Calculated properties

| compound | space group | case | theory | remark | result |
|---|---|---|---|---|---|
| Ce-doped α-Ga2O3 (R-3c) with 3.12% of the Ga sites substituted (1.3×10²¹ cm⁻³) | - | periodic neutral impurities, r2SCAN lattice of the undoped host, spin-orbit coupling neglected | HSE06 on r2SCAN geometries | not checked against measurements; the valence band edge is ill-defined | energy of the lowest majority-spin VBM-derived level relative to the undoped VBM -0.054 eV; spectral wt. (lowest VB-edge sublevel, maj. spin) 26 %; doping-induced energy shift of the second-lowest VBM sublevel, majority spin -0.011 eV; spectral weight of the second-lowest VBM-derived level (majority spin) 39 %; doping-induced shift of the third-lowest level of the split top of the valence band, majority-spin 0.035 eV; spectral weight of the third-lowest VBM-derived level (majority spin) 20 % |
| RuSi | Pm-3m | interstitial Ta | RPBE on r2SCAN geometries | not checked against measurements; it pushes an atom of Si off its site | solution energy of Ta relative to bulk Ta 6.37 eV |
| GaAs | - | Ta_Ga, 1E20 defects/cc, defect charge +2, free-carrier scattering off | HSE06 (partly with r2SCAN force constants) + T-matrix and Boltzmann transport | the same calculation in r2SCAN missed its lab check on dopants that give free carriers; the defect's scattering is probably a little low; from a small supercell, whose images affect the defect strongly | lattice thermal conductivity at room temperature with a boundary scattering length of 20 nm 4.92 W m-1 K-1; lattice thermal conductivity at room temperature with a boundary scattering length of 100 nm 8.74 W m-1 K-1; lattice thermal conductivity at room temperature with a boundary scattering length of 1000 nm 14.1 W m-1 K-1 |
| GaP | - | Cu_Ga, charge -1, spin 1/2, about C1 symmetry, nucleus: Cu with 4 P at 2.29 to 2.30 Å, part of the defect and with the most spin | PBEsol on HSE06 geometries | not checked against measurements; rough, as it's sensitive to the k-mesh | ⁶³Cu quadrupole coupling constant C_Q -34.4 MHz |
| AlTa2C | P6_3/mmc, hexagonal | rhenium hopping between interstitial positions | r²SCAN | - | magnetic moment of Re at the transition state 0 μB; transition-state relaxation volume 16.2 Å^3; nearest rhenium-aluminum distance at the transition state 2.27 angstrom; nearest rhenium-tantalum distance at the transition state 2.75 angstrom |
| β-Si3N4(0001) surface with 6.0 NH2 and 6.0 NH groups per nm² | - | C atom (in a molecule with no bond to the surface; bonded to 4 C) of intact adsorbed dicobalt hexacarbonyl tert-butylacetylene, adsorbed at an areal density of 0.67/nm² | r2SCAN ΔSCF on r2SCAN+rVV10 geometries | not checked against measurements | core-level C 1s binding-energy shift (relative to C bonded to 4 C in gaseous CCTBA) -0.91 eV; initial-state part of the C 1s shift (relative to C bonded to 4 C in gaseous CCTBA) -0.22 eV; final-state (screening) part of the C 1s shift (relative to C bonded to 4 C in gaseous CCTBA) -0.69 eV |
| a-GeSe | - | reaction Ge-Ge + H2 → Ge-H + H-Ge of one molecule with one Ge-Ge bond, one scissile bond of 2.65 Å chosen for a low-energy transition state, 2 Se and 2 Ge around the attacked Ge, 2 Se and 2 Ge around the leaving Ge at 92°, 114° and 116° to the scissile bond | PBE0-D3(BJ) on r2SCAN+rVV10 geometries | barely checked against measurements; a learned potential made the glass; probably about 0.2 eV too low, to judge by coupled cluster on molecules | transition state energy E_TS (referenced to the free gas and pristine glass) 1.09 eV; activation barrier ΔE‡ referenced to the molecule's most stable precursor state at the bond 0.96 eV |
| hydrogenated amorphous SiC with 42 atomic percent hydrogen (simulated as Si40C44H60) | - | reaction Si-Si + H2S → Si-SH + H-Si of one molecule with one Si-Si bond, at one 2.39 Å bond picked for a low product, with the attacked Si bonded to 2 C and 2 Si, and the leaving Si to 1 H, 2 C and 1 Si at angles of 98°, 116° and 116° to the bond | PBE0-D3(BJ) on r2SCAN+rVV10 geometries | not checked against measurements; the glass is a bond-switching model | initial-state energy (molecule next to the bond) referenced to the free gas and the bare glass 0.09 eV |
| sapphire (Al2O3) | - | Hf_Al-Ca_Al pair, charge +2, spin 1, about C1 symmetry, nucleus: O with 3 Al at 1.86 to 1.93 Å and 1 Ca at 2.14 Å, 2.14 Å from the atom with the most spin | PBEsol on HSE06 geometries | - | Fermi contact hyperfine coupling a_iso of ¹⁷O -22.1 MHz; ¹⁷O anisotropic hfi parameter (A∥ − a)/2 -27.9 MHz; oxygen-17 quadrupole coupling constant (QCC) -4.55 MHz; site spin magnetisation (Voronoi-cell integration) 0.345 electrons |
| H-terminated diamond(111), one H per top-layer C atom | - | etch step (*C)3CH + CH3(g) → (*C)3C• + CH4(g) (CH3• taking H), simulation box with 0.88 nm² in-plane area | r2SCAN+rVV10 | its k-points omit Γ, so the gap may be too wide | slab LUMO energy vs. vacuum after reaction, with any gas-phase product removed -1.83 eV |
| pristine (110) facet of AlAs | - | reaction Zn (adatom) + Al (top layer) → Zn (top layer) + Al (adatom) (incorporation of an adatom), simulation box cross-sectional area: 1.36 nm2 | HSE06-D3(BJ)//r2SCAN+rVV10 | its k-points omit Γ, so the gap may be too wide | computed gap of the thin slab with its surface states (with Zn as an adatom) 1.91 eV; highest occupied level of the slab (with Zn as an adatom, relative to vacuum) -5.52 eV; lowest unoccupied level of the slab (with Zn as an adatom, relative to vacuum) -3.60 eV; computed gap of the thin slab with its surface states (with Zn in the top layer, and the Al atom that it displaced as an adatom nearby) 2.05 eV; highest occupied level of the slab (with Zn in the top layer, and the Al atom that it displaced as an adatom nearby, relative to vacuum) -5.58 eV; lowest unoccupied level of the slab (with Zn in the top layer, and the Al atom that it displaced as an adatom nearby, relative to vacuum) -3.53 eV |
| amorphous multicomponent oxide with In, Ga and Zn cations in a mole ratio of 1:3:2 | - | H atom (neighbours Zn at 1.58 Å (which has 2 O), Ga at 1.83 Å (4 O); nearest O at 2.31 and 2.37 Å) at an O vacancy with one H 2.6 Å away (charge -1; as H on metal; the missing O was bonded to 1 Ga and 3 Zn; the metals nearest to the vacant site are Ga at 1.5 Å, Zn at 1.7 Å, Zn at 1.8 Å, Zn at 3.0 Å and Ga at 3.3 Å) | r²SCAN | such values missed their lab check, which had only other elements; a learned potential made the glass; metals trap two of the electrons, and in HSE06 such forms are almost never as stable as charge +1 | ²H quadrupole coupling C_Q (eQV_zz/h) 0.078 MHz; asymmetry parameter of the nuclear quadrupole interaction 0.18 |
| the reaction MoOF4* → MoOF3* + F* on Mo(110) precovered with 14.3 Al per nm² | - | 1.12 nm² cell | harmonic transition-state theory on r2SCAN+rVV10//rev-vdW-DF2 | the same calculation in rev-vdW-DF2 missed its lab check on clean surfaces' barriers; may be too fast, as any rise to the separated fragments isn't counted | log10 of the reactive uptake coefficient per gas-surface collision at T = 300 °C 0.0 |
| amorphous multicomponent oxide with In, Ga and Zn cations in a mole ratio of 1:4:1 | - | H atom (of a hydroxyl; nearest O at 0.961 and 2.34 Å; its O has Zn at 1.96 Å (which has 4 O), Ga at 2.12 Å (5 O), In at 2.52 Å (6 O)) at interstitial H (charge -1; as a hydroxyl; nearest metals Ga at 2.4 Å, Zn at 2.4 Å, Ga at 2.5 Å, Ga at 2.5 Å and In at 2.8 Å) | LAK on r2SCAN geometries | such values missed their lab check, which had only other elements; a learned potential made the glass; metals trap two of the electrons, and in HSE06 such forms are almost never as stable as charge +1 | ²H quadrupole coupling C_Q (eQV_zz/h) 0.314 MHz; asymmetry parameter of the nuclear quadrupole interaction 0.07 |
| short-circuited Pt(111)/Hf0.5Zr0.5O2(111)/Pt(111) capacitor with the film in the ferroelectric Pca2_1 phase | - | 6 cation planes thick, ordered alloy, fcc Pt strained to fit the film, abrupt single-domain model, polarization counted from cubic fluorite, with 1/2 O removed for each outermost cation at its top interface, polarized toward the top interface | PBEsol on r2SCAN+rVV10 geometries | not checked against measurements; an electrode reconstructed | electric field across the film thickness (negative when opposing the polarisation) -1.4 MV/cm |
| gas-phase formation of MoO(OH)3Cl and HCl from MoO(OH)2Cl2 and H2O by protonolysis | - | - | transition-state theory with Eckart tunneling on CCSD(T)//ωB97X-D3(BJ) | the same calculation in ωB97M-V missed its lab check on rates; its basis overbinds saddles with such heavy atoms, so the barrier is probably too low | log₁₀[k_∞(100 °C)/(cm³ molec⁻¹ s⁻¹)] -16.0; log₁₀[k_∞(200 °C)/(cm³ molec⁻¹ s⁻¹)] -15.5; log₁₀[k_∞(300 °C)/(cm³ molec⁻¹ s⁻¹)] -15.1; log₁₀[k_∞(400 °C)/(cm³ molec⁻¹ s⁻¹)] -14.9 |
| hydroxylated monoclinic HfO2(-111), with 2.3 terminal OH, 2.3 bridging OH and 2.3 H2O per nm² | - | surface Hf atom (bonded to 6 O, and to O of the adsorbate; 2.0 Å below the adsorbate-free surface's top heavy atom) beside intact adsorbed EtOH, coverage 0.76 per nm² | r2SCAN on r2SCAN+rVV10 geometries | - | atoms-in-molecules (AIM) charge on Hf in the ground state 2.67 e; QTAIM charge of Hf in the presence of the core hole, including the hole's charge 2.82 e |
| M-phase (P21/c) Hf0.5Zr0.5O2 (011) film with 8 layers of metal ions and vacuum on both sides | - | alternating planes of hafnium and zirconium, oxygen atoms added as peroxide, 3 on each face per 38 Å² cell | r2SCAN+rVV10 | not checked against measurements; the k-mesh can miss a band edge | higher of the two faces' vacuum levels minus the valence band edge energy 7.57 eV; ionization energy (IE) on the side with the lower vacuum energy 6.79 eV; electron affinity referenced to the higher of the slab's two vacuum levels 4.15 eV; electron affinity of the surface with the lower vacuum level 3.36 eV; computed electronic band gap (counting any surface states) 3.42 eV |
| gas-phase dissociative electron attachment e⁻ + NiCl2(SMe2) → NiCl2⁻ + Me2S | - | - | CCSD(T)//ωB97X-D3(BJ) | not checked against measurements | reaction threshold energy from thermochemistry at 0 K -1.92 eV |
| hexagonal La2O3 | - | Ti_La, charge +2, spin 1/2, about Cs symmetry, nucleus: Ti with 4 O at 1.82 to 1.84 Å, part of the defect, 3.32 Å from the atom with the most spin | HSE06 | transition-metal guests' couplings missed their lab check | principal titanium-47 hyperfine parameter closest to zero 0.58 MHz; ⁴⁷Ti hyperfine matrix eigenvalue with the second-largest absolute value 0.84 MHz; principal value of A(⁴⁷Ti) with the largest magnitude 0.88 MHz; core spin-polarisation contribution to the ⁴⁷Ti Fermi contact term -0.34 MHz |
| cleavage of the Si-O bond of Si(OH)3-OPO(OH)2, a phosphosilicate-glass cluster model, by H2O with the help of H3PO4, in aqueous solution | - | 3 additional explicit water molecules, 1 M etchant, associative mechanism | ωB97M-V/SMD//B3LYP-D4 | this method missed its lab check | Gibbs free energy of the reactant complex relative to the separated reactants at 25 °C -14.5 kJ mol⁻¹; G(product complex) − G(separated reactants) at 25 °C -5.7 kJ mol⁻¹ |
| amorphous In-Ga oxide (In:Ga = 3:1) | - | O atom (bonded to 4 In; 2.93 Å from the defect) at an O vacancy holding one H (charge +1; as H on metal; the missing O was bonded to 4 In; nearest metals In at 2.2 Å, In at 2.3 Å, In at 2.3 Å, In at 2.4 Å and In at 3.6 Å) | LAK on r2SCAN geometries | such values missed their lab check; a learned potential made the glass | ¹⁷O quadrupolar coupling constant C_Q -3.05 MHz |
| Ge(100)-(2×1), with one H on each dimer atom, after replacing 3.1 H per nm² by Cl | - | removal of one surface atom as GeCl(g), 1.28 nm² cell | rev-vdW-DF2//r2SCAN+rVV10 | not checked against measurements; an upper bound | energy required for removal at the least strongly held site found, any ligands being taken from the surface 4.34 eV |
| an O vacancy near the interface of Si4O5N2 on Si(001) | - | 4.7 Å into the amorphous Si4O5N2 from interface 1, total charge 0, reaction: among the atoms of Si-Si + HF, a step that breaks F-H and forms Si-H and Si-F | RPBE | one path at one site in one model; the start is hardly a minimum; may include a change elsewhere in the stack; the reactants have a lower arrangement; not checked against measurements | initial-state energy, E_IS, with the lone neutral site and HF in the gas phase as the energy zero 0.82 eV |
| amorphous In-Ga oxide (In:Ga = 1:2) | - | O atom (bonded to 2 In and 2 Ga; 3.19 Å from the defect) at an O vacancy (charge 0; the missing O was bonded to 2 In and 1 Ga; nearest metals In at 1.6 Å, Ga at 1.8 Å, In at 2.7 Å, Ga at 3.0 Å and Ga at 3.3 Å) | HSE06 on r2SCAN geometries | such values missed their lab check; a learned potential made the glass | ¹⁷O quadrupolar coupling constant C_Q 2.84 MHz |
| *AlH(CH3)2 decomposition to *AlH(CH3) + *CH3 over the Al-terminated (110) facet of Al3Ti already covered by 10.0 Cl adatoms per nm² | - | slab area 1.4 × 10⁻¹⁴ cm² per cell | harmonic transition-state theory on RPBE//rev-vdW-DF2 | the layer has a lower arrangement that the search missed; the surface itself rearranges; may include a further rebuilding of the surface; any barrier to entering the layer is left out; only an estimate, as no saddle converged | log₁₀ of the reaction probability per gas-surface collision at 300 °C, without blocking by the layer -16.4 |
| bixbyite In2O3 | - | Zn_In-Si_In pair, charge +1, spin 1/2, on the In site with 6 O at a mean 2.19 Å and the In site with 6 O at a mean 2.19 Å, about C1 symmetry, nucleus: In with 6 O at 2.12 to 2.33 Å, 2.12 Å from the atom with the most spin | PBEsol on HSE06 geometries | a lower, rearranged state exists | NQCC of ¹¹⁵In -91.6 MHz; site spin magnetisation (Voronoi-cell integration) -0.006 electrons |
| AlN (wurtzite), Mg content 6.25% and W content 2.08% of cation sites | - | zero stress, one Al44Mg3WN48 SQS supercell, coherent switching path through the planar layered-hexagonal structure | PBEsol | not checked against measurements | ΔE_sw (switching barrier) 149.5 meV per formula unit; energy of the switched state relative to the initial state, with the dopant sites unchanged -5.0 meV per formula unit; ½ΔP on switching, c-axis component 130.6 μC cm⁻² |
| Sn on Ga's site near the interface of amorphous Al2O3 on amorphous InGa3Zn2O8 | - | 2.2 Å into the amorphous InGa3Zn2O8 from interface 1, at a site bonded to 4 O | TASK | one site in one model; shallow levels aren't counted | only stable charge state within the gap of amorphous InGa3Zn2O8 1 e |
| a-Na2Si2O5 | - | reaction Na-O + H2 → Na-H + H-O of one molecule with one Na-O bond, at one 2.34 Å bond picked for a low transition state and for a low product, with the attacked Na bonded to 4 O, and the leaving O to 1 Si and 3 Na at angles of 101°, 104° and 135° to the bond | r2SCAN on r2SCAN+rVV10 geometries | not checked against measurements; a learned potential made the glass; the search is unsure in glasses with a metal | initial-state energy (molecule next to the bond) referenced to the free gas and the bare glass -0.05 eV |
| amorphous Ga-Zn mixed oxide with a molar Ga-to-Zn ratio of 5:1 | - | O atom (neighbours Ga at 1.87 Å (which has 4 O), Ga at 1.88 Å (5 O), Ga at 1.89 Å (4 O); 2.45 Å from the defect) at an O vacancy (charge 0; the missing O was bonded to 2 Ga and 1 Zn; nearest metals Ga at 1.3 Å, Zn at 1.8 Å, Ga at 2.4 Å, Ga at 2.9 Å and Zn at 3.5 Å) | LAK with a full core hole on r2SCAN geometries | such values missed their lab check; a learned potential made the glass | shift in the O K-edge absorption threshold with respect to the same atom without the defect -0.38 eV; O K-edge XAS centroid shift vs. the same atom in the defect-free structure -0.19 eV |
| MnCl2 bulk | R-3m | etch reaction MnCl2(s) + PEt3(g) → MnCl2(PEt3)(g) | rev-vdW-DF2//r2SCAN+rVV10 | only r2SCAN+rVV10 has a lab check's verdict | net reaction energy per atom removed 0.73 eV |